Calculated properties

Task: estimate the r2SCAN result for Li2CaSn [Fm-3m].
Answer: states at Fermi level with spin-orbit coupling 0.03 per eV per atom

Task: estimate the r2SCAN result for Y3Si3O10F [P21/c].
Answer: elastic constant (C11) 209 GPa, elastic constant (C12) 82.3 GPa, elastic constant (C13) 117 GPa, elastic constant (C22) 204 GPa, elastic constant (C23) 76.8 GPa and elastic constant (C33) 210 GPa

Q: What does r2SCAN give for monoclinic Ce3N2Te2 [C2/m, no. 12]?
A: The field gradient Vzz (N) is -0.76 ×10²¹ V/m², the field gradient's asymmetry (N) is 0.24, the quadrupole coupling size (N) is 0.377 MHz, the highest NQR line (N) is 0.305 MHz, the field gradient Vzz (Te) is 4.81 ×10²¹ V/m² and the field gradient's asymmetry (Te) is 0.25.

Q: What does r2SCAN give for Lu4Zr3O12 [P-1]?
A: The energy above hull is 0.0 meV/atom, the cohesive energy is 7.42 eV/atom and the density is 8.04 g/cm³.

Q: What does r2SCAN+rVV10 give for Cs3Tl3CaCl8 [R-3m]?
A: The distance to the next valence band is 0.03 eV.

Q: What does r2SCAN give for NbO2F [P212121]?
A: The volume is 12.9 Å³/atom.

Task: estimate the r2SCAN result for trigonal ordered Cd0.5Zn0.5O [P3m1, no. 156].
Answer: energy above hull 92 meV/atom, cohesive energy 3.41 eV/atom and density 6.26 g/cm³

Q: What does r2SCAN+rVV10 give for Ba2GdCl7 [P21/c]?
A: The elastic constant (C46) is 1.7 GPa.

Task: estimate the HSE06 result for monoclinic sodium praseodymium thulium sulfide Na3PrTm2S6 [C2/m, no. 12] (remark: 4f levels left out).
Answer: calculated band gap 3.19 eV

Q: What does r2SCAN+U give for Fe2(HPO3)3 [P63/m]?
A: The bulk over shear modulus is 1.39, the longitudinal sound speed is 4.29 km/s, the transverse sound speed is 2.60 km/s, the mean sound speed is 2.87 km/s, the Debye temperature is 371 K and the minimum lattice thermal conductivity is 0.99 W/(m K).

Q: What does r2SCAN give for cubic intermetallic Mg2AuGa [Fm-3m, no. 225]?
A: The states at Fermi level with spin-orbit coupling is 0.29 per eV per atom.

Q: What does r2SCAN give for ScAuZn3 [Imm2]?
A: The states at the Fermi level is 0.35 per eV per atom.

Task: estimate the r2SCAN+rVV10 result for tetragonal potassium lanthanum selenide KLaSe4 [P4/nbm, no. 125].
Answer: volume 28.4 Å³/atom

Q: What does r2SCAN+U give for orthorhombic sodium vanadium oxide NaV2O4 [Pmc21, no. 26]?
A: The formation energy is -2.44 eV/atom.

Task: estimate the r2SCAN result for tetragonal ordered Y3In0.75Al0.25 [P4/mmm, no. 123].
Answer: shear modulus 31.4 GPa, Young's modulus 77.6 GPa, Poisson ratio 0.24, density 5.21 g/cm³, hydrostatic bulk modulus 49.0 GPa and universal anisotropy index 0.06

Task: estimate the r2SCAN result for orthorhombic ytterbium yttrium sulfide YbYS3 [Cmcm, no. 63].
Answer: formation energy -2.21 eV/atom

Task: estimate the r2SCAN result for hexagonal intermetallic LaCuAu [P-6m2, no. 187].
Answer: mean Bader charge (La) 1.58 e, mean Bader charge (Cu) -0.37 e and mean Bader charge (Au) -1.21 e

Task: estimate the r2SCAN+rVV10 result for monoclinic P2Se [Cm, no. 8].
Answer: mean electron effective mass 0.58 m_e

Q: What does r2SCAN give for orthorhombic intermetallic La4Cu3Zn [Pmm2, no. 25]?
A: The permittivity at 633 nm (ε1) is -11 and the permittivity at 633 nm (ε2) is 21.

Q: What does r2SCAN give for BaRhGe3 [I4mm]?
A: The bulk modulus is 85 GPa.

Task: estimate the r2SCAN result for monoclinic intermetallic Mg3In3Ga2 [C2/m, no. 12].
Answer: mean Bader basin volume (Mg) 8.1 Å³, mean Bader basin volume (In) 33.0 Å³ and mean Bader basin volume (Ga) 24.6 Å³

Task: estimate the HSE06 result for monoclinic nickel vanadium selenide Ni2VSe4 [C2/m, no. 12].
Answer: calculated band gap 0.00 eV

Q: What does HSE06 give for monoclinic EuCrO4(OH) [P21/c, no. 14]?
A: The calculated least direct gap is 3.17 eV.

Task: estimate the GW (G0W0@r2SCAN) result for tetragonal ordered Mg0.5Hg0.25Zn0.25S [I-42m, no. 121].
Answer: calculated band gap 3.30 eV

Task: estimate the HSE06 result for triclinic americium iodide AmI4 [P-1, no. 2].
Answer: calculated least direct gap 1.34 eV

Q: What does r2SCAN give for monoclinic strontium copper silicide Sr2Cu2Si [C2/c, no. 15]?
A: The permittivity at 633 nm (ε1) is -3.5 and the permittivity at 633 nm (ε2) is 14.

Q: What does r2SCAN+rVV10 give for Ag3TeBr2Cl6 [C2/m]?
A: The site moments (Br) is 0.06 μB.

Task: estimate the r2SCAN+rVV10 result for triclinic C10H5BrF6O3S [P-1, no. 2].
Answer: hole mass (at 14° from b) 4.2 m_e and hole mass (at 15° from the normal to the bc plane) 14 m_e

Task: estimate the r2SCAN+rVV10 result for CsLiScBr5 [C2/c].
Answer: calculated least direct gap 3.32 eV

Task: estimate the r2SCAN result for rhombohedral lanthanum neodymium nitride LaNdN2 [R-3m, no. 166].
Answer: distance to the next valence band 0.01 eV

Q: What does r2SCAN give for monoclinic lithium silver uranium selenide Li2AgUSe4 [P2/m, no. 10]?
A: The nearest neighbours (Li–Se) is 2.70 Å, the nearest neighbours (U–Se) is 2.71 Å and the nearest neighbours (Ag–Se) is 2.72 Å.

Q: What does r2SCAN give for tetragonal intermetallic Sc2ZrZn2 [P4/mbm, no. 127]?
A: The permittivity at 633 nm (ε1) is -6.5 and the permittivity at 633 nm (ε2) is 12.